Computed values

compound  symmetry  functional  resistivity times mean free path along worst axis [×10⁻¹⁶ Ω m²]
La2Cu2Si3  Cmcm  DFT (r2SCAN)  138
intermetallic SrZn₂Ga₆  P4/mmm  DFT (r2SCAN)  33.1
calcium silver gallium germanide (Ca₃AgGa₃Ge₂)  P6̄2m  DFT (r2SCAN)  36.9
Hf₃GeP₂  Immm  DFT (r2SCAN)  16.8
calcium bismuth titanium oxide (CaBiTiO₅)  P2₁/c  DFT (r2SCAN)  676
intermetallic Ba₄Pt₃Zn  Pmm2  DFT (r2SCAN)  45.0
intermetallic Ba₃Pd₃Al  Cmcm  DFT (r2SCAN)  62.7
intermetallic LaAg₈Al₄  I4/mmm  DFT (r2SCAN)  17.3